Simulation summary

Calculations on CoNbS2 in P21/c with DFT-r2SCAN yield a n(Co 3d) per atom summed over filled states of 7.8, an occupied Co 3d band center relative to the Fermi level of -2.26 eV, a n(Nb 4d) per atom summed over filled states of 4.2, an occupied Nb 4d band center relative to the Fermi level of -3.41 eV, a n(S 3p) per atom summed over filled states of 4.5 and an occupied S 3p band center relative to the Fermi level of -4.99 eV.

Calculations on Ga4Zn in P-42_1c with DFT-r2SCAN yield a plasma frequency of 8.06 eV, a r.m.s. Fermi speed of 11.1 ×10⁵ m/s, an interconnect figure of merit ρλ of 9.07 ×10⁻¹⁶ Ω m², a lowest Drude plasma frequency of 5.98 eV, a largest principal plasma frequency of 8.91 eV and a ρλ product along the best axis of 7.59 ×10⁻¹⁶ Ω m².

Calculations on GeO3Rb2 in P2_1/c with DFT-r2SCAN yield an electron effective mass for density of states calculations of 0.44 m_e, an effective density of states at the conduction band edge at 300 K of 7.2e+18 cm^-3, a ΔE to next CB of 0.56 eV, a valence band DOS mass of 24 m_e, an effective density of states at the valence band edge at 300 K of 3e+21 cm^-3 and a splitting of the top two valence bands of 0.00 eV.

Calculations on Bi6Ca5Sn2 in Pbam with r²SCAN+rVV10 yield a distance between the nearest tin and bismuth atoms of 2.92 Å and a distance between the nearest calcium and bismuth atoms of 3.24 Å.

Calculations on C2Ga3NZr6 in C2/m with DFT-r2SCAN yield an interband ε2 at 0.5 eV of 41, an interband ε2 at 0.75 eV of 33, an interband ε2 at 1 eV of 28, an interband ε2 at 1.25 eV of 28, an interband ε2 at 1.5 eV of 25 and an interband ε2 at 2 eV of 20.

With DFT-r2SCAN, we obtain for AlLaNY2 in P4/mmm a rigidity modulus of 58.6 GPa, an elastic modulus of 142 GPa, a ν of 0.22, a volumetric mass density of 5.08 g/cm^3, an incompressibility K of 83.5 GPa and a universal anisotropy index A^U of 0.15.

Calculations on SrMg2Ir2B in P4/mmm with DFT-r2SCAN yield a bulk modulus B of 92 GPa.

Calculations on AuBiKNa in P2_1/m with r²SCAN+rVV10 yield an effective mass of holes in the b direction of 0.38 m_e, an effective hole mass 11° away from the [101] direction of 0.60 m_e and an effective hole mass 20° away from the [10−1] direction of 2.3 m_e.

With DFT-r2SCAN, we obtain for NbNi6Zr in P-6m2 a n(Zr 4d) per atom summed over filled states of 3.3, an occupied Zr 4d band center relative to the Fermi level of -3.30 eV, a n(Nb 4d) per atom summed over filled states of 4.4, an occupied Nb 4d band center relative to the Fermi level of -3.35 eV, a n(Ni 3d) per atom summed over filled states of 8.8 and an occupied Ni 3d band center relative to the Fermi level of -2.32 eV.

Calculations on AsNi12Sn3 in P4/mmm with DFT-r2SCAN yield an interband ε2 at 3 eV of 8.9 and an interband ε2 at 5 eV of 8.8.

Calculations on Ca4ScZn5 in P4/mmm with DFT-r2SCAN (remark: metallic, and in good metals electrons carry most of the heat) yield a B/G of 1.52, a longitudinal sound velocity of 4.57 km s⁻¹, a S-wave velocity VS of 2.71 km s⁻¹, a Debye sound velocity vD of 3.00 km s⁻¹, a Debye temperature θD of 314 K and an amorphous limit of the lattice thermal conductivity of 0.69 W m⁻¹ K⁻¹.

With r²SCAN+rVV10, we obtain for Br12Sn5Sr in C2/m an E_form of -1.04 eV per atom.

Calculations on AmFrSe3Zn in Cmcm with r²SCAN+rVV10 yield a n(Zn 3d) per atom summed over filled states of 10, an occupied Zn 3d band center relative to the Fermi level of -7.09 eV, a n(Am 6d) per atom summed over filled states of 2.1, a n(Am 5f) per atom summed over filled states of 6.4, an occupied Am 5f band center relative to the Fermi level of -0.87 eV and a n(Se 4p) per atom summed over filled states of 4.8.

With r²SCAN+rVV10 shifted to the HSE06 gap, we obtain for K2La2S6U in C2/m a refractive index at 589 nm normal to the ab plane of 1.98, a real part of the refractive index at 589 nm with the electric field 12° off the a axis of 2.16 and a refractive index at 589 nm in a direction 12° from the b axis of 2.17.

With DFT-r2SCAN, we obtain for CoNi2Se4 in Imma a n(Ni 3d) per atom summed over filled states of 8.7, an occupied Ni 3d band center relative to the Fermi level of -2.27 eV, a n(Co 3d) per atom summed over filled states of 7.8, an occupied Co 3d band center relative to the Fermi level of -1.93 eV, a n(Se 4p) per atom summed over filled states of 4.4 and an occupied Se 4p band center relative to the Fermi level of -4.13 eV.

With DFT-r2SCAN, we obtain for Cu2PSe4 in I-42m a Re(ε) at 633 nm of 7.5 and an ε″(633 nm) of 3.0.

Calculations on TiVMo2O6 in R3 with r²SCAN+U yield a convex hull distance ΔE_hull of 30 meV/atom and a volumetric mass density of 5.69 g/cm^3.

With r²SCAN shifted to the HSE06 gap, we obtain for Sr2GaCmO5 in Fmmm a refractive index for 589 nm light polarised parallel to the a-axis of 2.00, a b-axis refractive index at 589 nm of 2.00 and a refractive index along the c axis at 589 nm of 1.99.

With r²SCAN+rVV10, we obtain for NaZnInCl4 in P21/m an electron effective mass for density of states calculations of 2.4 m_e, an effective density of states at the conduction band edge at 300 K of 9.1e+19 cm^-3, a ΔE to next CB of 0.00 eV, a hole effective mass mp* of 1.2 m_e, a valence band DOS mass of 2.2 m_e and an effective density of states at the valence band edge at 300 K of 8.3e+19 cm^-3.

Calculations on In2MgZr9 in P4/mmm with DFT-r2SCAN yield a rigidity modulus of 50.6 GPa, an elastic modulus of 129 GPa, a ν of 0.27, a volumetric mass density of 6.66 g/cm^3, an incompressibility K of 93.3 GPa and a universal anisotropy index A^U of 0.60.

Calculations on La2PtSn4 in Amm2 with DFT-r2SCAN yield a worst-axis ρ0λ of 38.0 ×10⁻¹⁶ Ω m².

Calculations on Se2V in R-3m with r²SCAN+rVV10 yield a plasma frequency of 1.61 eV, a r.m.s. Fermi speed of 2.19 ×10⁵ m/s, an interconnect figure of merit ρλ of 65.2 ×10⁻¹⁶ Ω m², a lowest Drude plasma frequency of 0.26 eV, a largest principal plasma frequency of 1.96 eV and a ρλ product along the best axis of 44.5 ×10⁻¹⁶ Ω m².

Calculations on Hf5NiSn3 in P6_3/mcm with DFT-r2SCAN yield an elastic constant C11 of 218 GPa, an elastic constant C12 of 101 GPa, an elastic constant C13 of 70.2 GPa, an elastic constant C33 of 220 GPa and an elastic constant C44 of 65.1 GPa.

Calculations on Bi6CoO16S2 in C2 with r²SCAN+U yield an abs(m_spin) on Co (SOC) of 2.51 μ_B and a total spin magnetization with SOC of 3.00 μB per formula unit.